First-principles data

silicon (100)-(2×1) with a single hydrogen on each dimer atom, etch step (*Ge)2(*GeH)SiF + HF(g) + H2O(g) → (*Ge)(*GeH)SiF2 + *GeH + H2O(g) (HF breaking the Si-Ge back bond, with H2O as the proton's relay; Ge in place of three of the site's Si neighbours), 1.18 nm² cell by HSE06-D3(BJ)//r²SCAN+rVV10 (remark: r2SCAN+rVV10 missed its lab check on barriers; a higher saddle may lie on the way; the saddle covers only a later part of the step) => activation energy E_a, referenced to the adsorbed state 1.20 eV, transition-state energy relative to the separated reactants 0.42 eV
amorphous SiO2 with 4.1 OH per nm², carrying the product of Ru(chd)(CO)3 → Ru(chd)(CO)2* + CO, reaction Ru(chd)(CO)2* + H2 → Ru(chd)(CO)2(H2) (which leaves the surface), 1.45 nm² cell by ωB97M-V//r²SCAN+rVV10 (remark: not checked against measurements; a higher saddle may lie on the way; one patch of a glass that a learned potential made; the precursor's own reaction is doubtful; the slab has a lower form) => activation energy E_a referenced to the adsorbed state 0.21 eV, transition-state energy relative to the separated reactants 0.18 eV, largest step barrier relative to a minimum on the path 0.25 eV